We ran r2SCAN+U on NpRbF6 (R-3) and found that its sizes of spin moments (with spin-orbit coupling, Np) is 1.66 μB and its net spin moment (with spin-orbit coupling) is 1.88 μB per formula unit. We ran r2SCAN+U on Tl2MnF6 (Fm-3m) and found that its sizes of spin moments (with spin-orbit coupling, Mn) is 2.49 μB. We ran r2SCAN meta-GGA on EuRbTe2O8 (C2/c) and found that its sizes of spin moments (with spin-orbit coupling, Eu) is 5.89 μB and its net spin moment (with spin-orbit coupling) is 5.98 μB per formula unit. We ran r2SCAN meta-GGA on Cu4U3Ge4 (Immm) and found that its sizes of spin moments (with spin-orbit coupling, U) is 2.25 μB. We ran r2SCAN+U on La3PuO6Cl3 (P21) and found that its sizes of spin moments (with spin-orbit coupling, Pu) is 1.95 μB, its sizes of spin moments (with spin-orbit coupling, O) is 0.08 μB and its net spin moment (with spin-orbit coupling) is 1.89 μB per formula unit. When PtCoSc2 (P4/mmm) is calculated with r2SCAN meta-GGA, the sizes of spin moments (with spin-orbit coupling, Sc) is 0.18 μB, the sizes of spin moments (with spin-orbit coupling, Co) is 1.50 μB and the net spin moment (with spin-orbit coupling) is 0.75 μB per formula unit. When AuPt6Pd5 (Immm) is calculated with r2SCAN meta-GGA, the sizes of spin moments (with spin-orbit coupling, Pd) is 0.00 μB, the sizes of spin moments (with spin-orbit coupling, Pt) is 0.00 μB and the net spin moment (with spin-orbit coupling) is 0.00 μB per formula unit. When Pt6NiMg5 (Immm) is calculated with r2SCAN meta-GGA, the sizes of spin moments (with spin-orbit coupling, Ni) is 0.88 μB. We ran r2SCAN+U on RhNiAcO6 (P312) and found that its sizes of spin moments (with spin-orbit coupling, Rh) is 0.85 μB. We ran r2SCAN+rVV10 on NpSrKBr6 (P-31c) and found that its sizes of spin moments (with spin-orbit coupling, Np) is 3.63 μB. We ran r2SCAN+U on MnW3P6O24 (R3) and found that its sizes of spin moments (with spin-orbit coupling, Mn) is 4.20 μB and its net spin moment (with spin-orbit coupling) is 6.84 μB per formula unit. When NpSe2Cl2 (C2/m) is calculated with r2SCAN+rVV10, the sizes of spin moments (with spin-orbit coupling, Np) is 2.97 μB.